First-principles data

1. LuNiGe2 (Cmcm): r2SCAN lutetium 5d density of states at the Fermi energy per eV per lutetium atom 0.40, lutetium 4f density of states at the Fermi energy per eV per lutetium atom 0.002, nickel 3d density of states at the Fermi energy per eV per nickel atom 0.41, germanium 4s density of states at the Fermi energy per eV per germanium atom 0.055, germanium 4p density of states at the Fermi energy per eV per germanium atom 0.20